First-principles data

According to LDA, ScTi<sub>6</sub>Nb (P-6m2) has a density of states N(E) averaged over approximately E<sub>F</sub> ± 0.2 eV of 1.119 states/eV per atom. According to GGA-PBE, PbSi<sub>3</sub>C<sub>2</sub>Ge<sub>2</sub> (Cmm2) (-1% uniaxial strain along [001]) has a density of states N(E) averaged over approximately E<sub>F</sub> ± 0.2 eV of 0.319 states/eV per atom, a strain-induced change in total energy of 0.537 meV per atom and a uniaxial tensile stress (negative in compression) of -0.856 GPa. According to GGA-PBE, PdNi3Ge2Si2 (Pm) (at 7.5 GPa) has a density of states N(E) averaged over approximately E<sub>F</sub> ± 0.2 eV of 0.273 states/eV per atom. According to LDA, PtFe (R-3m) has a density of states N(E) averaged over approximately E<sub>F</sub> ± 0.2 eV of 0.837 states/eV per atom, a ⟨v<sub>F</sub>⟩ of 4.247 10⁵ m/s, a spin polarisation of the electronic states near the Fermi level of -32.77 % and a largest atomic spin magnetic moment of 2.718 μB. In the lab, PtFe (chemically ordered) shows an ordered moment of 2.8 μB (for Fe, neutron diffraction). According to GGA-PBEsol, ordered Hf<sub>0.5</sub>Zr<sub>0.5</sub> (P-6m2) (at 1.5 GPa) has a density of states N(E) averaged over approximately E<sub>F</sub> ± 0.2 eV of 0.900 states/eV per atom and a ⟨v<sub>F</sub>⟩ of 3.045 10⁵ m/s. At the revTPSS level, Ge<sub>3</sub>Si<sub>2</sub>C (Imm2) (at 15 GPa) shows a density of states N(E) averaged over approximately E<sub>F</sub> ± 0.2 eV of 0.125 states/eV per atom. According to rSCAN, Ag<sub>6</sub>GaSb (Pmm2) has a density of states N(E) averaged over approximately E<sub>F</sub> ± 0.2 eV of 0.273 states/eV per atom. According to GGA-PBE, Al<sub>3</sub>B<sub>5</sub>C (Amm2) (+1.5% biaxial strain in the (001) plane) has a density of states N(E) averaged over approximately E<sub>F</sub> ± 0.2 eV of 0.178 states/eV per atom, a strain-induced change in total energy of 4.541 meV per atom and a mean biaxial stress (tension positive) of 5.707 GPa. At the GGA-PBE level, A15 Mo3Ga (Pm-3n) (+0.75% biaxial strain in the (001) plane) shows a density of states N(E) averaged over approximately E<sub>F</sub> ± 0.2 eV of 0.468 states/eV per atom, a strain-induced change in total energy of 2.387 meV per atom and a mean biaxial stress (tension positive) of 3.420 GPa. According to GGA-PBE, MoW4 (C2/m) has a density of states N(E) averaged over approximately E<sub>F</sub> ± 0.2 eV of 0.489 states/eV per atom. According to r²SCAN, Ag3In3Bi2 (Pm) (-1% biaxial strain in the (001) plane) has a density of states N(E) averaged over approximately E<sub>F</sub> ± 0.2 eV of 0.367 states/eV per atom, a strain-induced change in total energy of 0.461 meV per atom and a mean biaxial stress (tension positive) of -0.304 GPa. According to revPBE, Pt<sub>5</sub>NiSi<sub>3</sub> (Amm2) (-3% biaxial strain in the (001) plane) has a density of states N(E) averaged over approximately E<sub>F</sub> ± 0.2 eV of 0.218 states/eV per atom. According to r²SCAN, PtNiGeSi (Pm) (-2% biaxial strain in the (010) plane) has a density of states N(E) averaged over approximately E<sub>F</sub> ± 0.2 eV of 0.329 states/eV per atom. According to RPBE, GeSiCSn (Pmm2) (at 5 GPa) has a density of states N(E) averaged over approximately E<sub>F</sub> ± 0.2 eV of 0.287 states/eV per atom and a ⟨v<sub>F</sub>⟩ of 8.225 10⁵ m/s. According to GGA-PBE, BaTiGe (P4/nmm) (-0.8% biaxial strain in the (001) plane) has a density of states N(E) averaged over approximately E<sub>F</sub> ± 0.2 eV of 1.417 states/eV per atom, a strain-induced change in total energy of 1.043 meV per atom and a mean biaxial stress (tension positive) of -0.568 GPa. At the RPBE level, Ru<sub>2</sub>RhCoAl<sub>4</sub> (P4/mmm) (remark: doubtful) shows a density of states N(E) averaged over approximately E<sub>F</sub> ± 0.2 eV of 0.478 states/eV per atom.